Computed values

When Ti3ZrO8 in #8 (under 10 GPa pressure) is calculated with PBEsol (remark: doubtful), the conduction-band effective mass is 2.00 mₑ. We ran PBEsol on NiPdGeSi in #6 (+2.4% axial strain along [100] at fixed cross-section) and found that its mean nearest-neighbor separation is 2.369 angstrom, its shortest Ge nearest-neighbour distance is 2.407 angstrom and its d_max from Ge to its first coordination shell is 2.843 angstrom.